PBEsol gives a Mn_{Ti} center (6-fold site) in Ti₃Nb₃Si₄ (Amm2, orthorhombic) (sublattice concentration 1/9) a cell parameter a of 3.437 Å, a lattice parameter b of 9.404 Å, a c lattice constant of 9.297 Å, a mean distance between the dopant and its 6 nearest neighbours of 2.516 Å and a ΔV_atom/V_atom of -0.928 %.
r2SCAN+rVV10 predicts that a Bi_{Cu} center (4-fold site) in mcbirneyite (copper(II) orthovanadate) (sublattice concentration 1/6) (remark: doubtful: it includes the strain energy of another functional's geometry) has a substitution energy of -0.41 eV.
WC gives Ti₂CuAl₃ (P3m1, trigonal) a N(E) within ~0.4 eV of EF of 0.712 states/eV per atom.
PBEsol predicts that Ga₂S₂Se (I4₁md, tetragonal) has a heat of formation of -0.64 eV/atom.
TM gives the (100) surface of TeO2 (Fdd2) (9.7 Å film) an electron affinity of 3.56 eV.
optB88-vdW gives Nb₂Se₃ (P3m1, trigonal) (remark: doubtful: it includes the strain energy of another functional's geometry) a heat of formation of -0.79 eV/atom.
PBEsol+DMFT predicts that the (010) TaVGe surface (Pnma, orthorhombic) (film thickness 3.4 Å) has a largest paramagnetic-state d-shell local moment at long times of 0.315 μ_B, an instantaneous d-shell moment (maximum over sites) of 1.909 μ_B and a m*/m_band of 1.164.
r2SCAN gives a neutral V_{O} center (site 2 of 3) in tavorite-type HFeSO₅ (32 atoms per supercell) (remark: not the ground state) a mean outward NN displacement Δr around the defect of -0.188 Å and a largest displacement of a host atom of 0.568 Å.
HSE06 predicts that a neutral V_{Ir} center in FeIr₄Al₃ (P4/mmm, tetragonal) (32 atoms per supercell) has a N(E) within ~0.4 eV of EF of 0.126 states/eV per atom, a spin polarization near EF of 55.67 %, a total spin magnetic moment of the cell of 17.26 μ_B and a maximum spin magnetic moment on a single atom of 3.679 μ_B.
PBEsol gives HfZrTiNi₄As₄ (Pm, monoclinic) a V/N of 15.1 Å^3/atom.
GFN1-xTB (tight binding) gives zirconium diselenide (Fd3̄m, cubic) a longitudinal acoustic velocity (polycrystalline average) of 2.925 km s⁻¹, a polycrystalline transverse sound velocity of 1.641 km s⁻¹ and a Debye characteristic temperature from elastic data of 182.6 K.
PBEsol gives the (001) surface of β-BiFeO3 (Pnma) (8.1 Å film) (remark: not the ground state) a net spin moment of 0.78 μB per atom.
vdW-DF-C09 predicts that the (112̄0) ordered Cd₀.₈Zn₀.₂O surface (R3m, rhombohedral) (film thickness 7.0 Å) has an electron affinity of 4.85 eV.
r2SCAN predicts that Pd₅Au₂Ag (Pbam, orthorhombic) has a cell parameter a of 5.642 Å, a lattice parameter b of 11.29 Å and a c lattice constant of 3.972 Å.
r2SCAN+D3(BJ) predicts that In₂Ta₂CO₇ (P1, triclinic) (mid pair) (remark: doubtful: it includes the strain energy of another functional's geometry) has a pair association energy (negative favors association) of -0.098 eV.
N12 predicts that the (110) ZrIrGa₂ surface (Cmcm, orthorhombic) (film thickness 7.7 Å) (remark: doubtful: it includes the strain energy of another functional's geometry) has an E_surf of 2.28 J/m².